Computed values

| crystal | symmetry | case | functional | remark | result |
|---|---|---|---|---|---|
| NiCuCo<sub>4</sub>Ru<sub>6</sub> | #156 | 2/2 superlattice | MACE-MPA-0 (machine-learned potential) | - | V/N 12.8 Å³ per atom |
| Pt<sub>2</sub>CoMn | #123 | - | HSE06 | not the ground state | calculated E<sub>gap</sub> 0.00 eV |
| Ti<sub>3</sub>Te<sub>2</sub>Se | #155 | - | optB88-vdW | doubtful: it includes the strain energy of another functional's geometry | E<sub>form</sub> -0.72 eV/atom |
| SnAlPd<sub>2</sub> | #14 | 2/2 superlattice | MACE-MPA-0 (machine-learned potential) | - | bulk modulus B<sub>0</sub> 95 GPa |
| GaHg<sub>3</sub>Ba<sub>4</sub> | #25 | - | r2SCAN | - | E<sub>form</sub> -0.50 eV/atom |
| Pb<sub>2</sub>AgCuNi<sub>4</sub> | #25 | 1/1 superlattice | MACE-MPA-0 (machine-learned potential) | - | Debye temperature (elastic) 217.2 K |
| NbPd4 | I4/m | - | LDA | doubtful: it includes the strain energy of another functional's geometry | E<sub>form</sub> -0.37 eV/atom |
| Al<sub>2</sub>InGd | #123 | - | r2SCAN | - | magnetization M 1.77 μB per atom |